| compound | space group | system | functional | remark | Seebeck coefficient at 900 K (doping 1e+18 per cm³) [μV/K] | Seebeck coefficient at 900 K (doping 1e+19 per cm³) [μV/K] | Seebeck coefficient at 900 K (doping 1e+20 per cm³) [μV/K] | Seebeck coefficient at 900 K (doping 1e+21 per cm³) [μV/K] |
|---|---|---|---|---|---|---|---|---|
| Zn2P2Se6 | R-3 | electrons | r2SCAN + spin-orbit coupling | - | -506 | -316 | -178 | -121 |
| KSb(PO4)2 | R-3 | electrons | r2SCAN + spin-orbit coupling | - | -637 | -439 | -246 | -71 |
| BaSrCaSeO6 | F-43m | holes | HSE06 + spin-orbit coupling | - | 853 | 654 | 456 | 258 |
| LiCaSb | Pnma | electrons | r2SCAN + spin-orbit coupling | The undoped crystal's own electrons and holes change the coefficient by 10 μV/K or more up to 10¹⁸ per cm³ at 900 K, and the second set's often at heavier doping and lower temperature too. Those values hang on the gap, and on giving electrons and holes the same relaxation time. r2SCAN usually makes a gap too narrow. HSE06 gives these bands a gap of 1.06 eV | -520 | -488 | -295 | -122 |
| Ga2O3 | Pbcn | holes | r2SCAN + spin-orbit coupling | - | 922 | 724 | 525 | 327 |
| MgAs2 | I4_122 | holes | r2SCAN + spin-orbit coupling | - | 584 | 390 | 218 | 134 |
| cobalt phosphosulphide (CoPS) | Pbca | holes | r2SCAN + spin-orbit coupling | The undoped crystal's own electrons and holes change the coefficient by 10 μV/K or more up to 10¹⁸ per cm³ at 900 K, and the second set's often at heavier doping and lower temperature too. Those values hang on the gap, and on giving electrons and holes the same relaxation time. r2SCAN usually makes a gap too narrow. HSE06 gives these bands a gap of 1.88 eV | 668 | 522 | 327 | 156 |
| SnIrS | P2_1/c | electrons | r2SCAN + spin-orbit coupling | The undoped crystal's own electrons and holes change the coefficient by 10 μV/K or more up to 10¹⁹ per cm³ at 600 K and up to 10²⁰ at 900 K, and the second set's often at heavier doping and lower temperature too. Those values, of which some even have their sign reversed, hang on the gap, and on giving electrons and holes the same relaxation time. r2SCAN usually makes a gap too narrow. HSE06 gives these bands a gap of 0.70 eV | 49 | -41 | -286 | -147 |